{"formula": "LiMnP", "sg": "P4/nmm", "xc": "r2SCAN meta-GGA", "density [g/cm³]": 3.14, "energy above competing phases [meV/atom]": -109, "cohesive energy [eV/atom]": 3.50, "measured": "density = 3.05 g/cm³ (LiMnP type, measured density)"}
{"formula": "Ba2CoSiO6", "sg": "P21", "xc": "r²SCAN+U", "computed band gap [eV]": 1.59}
{"formula": "LaMnO3", "sg": "R-3c", "xc": "r2SCAN meta-GGA", "density [g/cm³]": 6.71, "cohesive energy [eV/atom]": 6.14, "states at Fermi level [per eV per atom]": 0.11, "measured": "density = 6.785 g/cm³ (trigonal R-3c, polycrystal, XRD Rietveld); LaMnO3 (perovskite, Pnma): cohesive energy = 6.084 eV per atom"}
{"formula": "cubic WTi3C", "sg": "Pm-3m, No. 221", "xc": "r2SCAN meta-GGA", "density [g/cm³]": 7.80, "energy above competing phases [meV/atom]": 223, "cohesive energy [eV/atom]": 6.18, "states at Fermi level [per eV per atom]": 0.49}
{"formula": "orthorhombic GaAuSe2", "sg": "Ibam, No. 72", "xc": "r²SCAN+rVV10", "density [g/cm³]": 7.36, "energy above competing phases [meV/atom]": -1, "cohesive energy [eV/atom]": 3.52}
{"formula": "InVMoO7", "sg": "P63", "xc": "r2SCAN meta-GGA", "density [g/cm³]": 3.27, "energy above competing phases [meV/atom]": 14, "cohesive energy [eV/atom]": 5.44}
{"formula": "trigonal V2TeI2", "sg": "P-3m1, No. 164", "xc": "r²SCAN+rVV10", "computed least direct gap [eV]": 1.77}
{"formula": "rhombohedral SrFe2O7B2", "sg": "R-3, No. 148", "xc": "r²SCAN+U", "volume [Å³/atom]": 15.2}